{"formula": "BiSbTe3", "sg": "P3m1", "xc": "r²SCAN+rVV10", "formation energy [eV/atom]": -0.19}
{"formula": "Sc6B8NF", "sg": "P3m1, no. 156", "xc": "PBEsol", "volume [Å³/atom]": 10.6}
{"formula": "SmIrIn", "sg": "P63mc, no. 186", "xc": "r2SCAN", "density [g/cm³]": 11.51, "energy above competing phases [meV/atom]": 159, "states at Fermi level [per eV per atom]": 0.68}
{"formula": "La3ScO6", "sg": "R-3, no. 148", "case": "H in an interstitial position", "xc": "derived from HSE06, and from the study of a defect (r²SCAN, against HSE06's band edges)", "formation energy of H⁺ at hydrogen's donor level [eV]": 1.52}
{"formula": "TiHgGa2", "sg": "P4/mmm", "xc": "r2SCAN", "bulk modulus [GPa]": 107}
{"formula": "Zr9In4C6", "sg": "P63/mmc, no. 194", "xc": "r2SCAN", "formation energy [eV/atom]": -0.86}
{"formula": "CaSiF6", "sg": "P-1", "xc": "HSE06", "calculated band gap [eV]": 9.92}
{"formula": "(011)-oriented FeNiP6 surface", "sg": "C2/m, no. 12", "case": "spin-paired calculation", "xc": "r2SCAN", "surface energy [J/m2]": 1.52}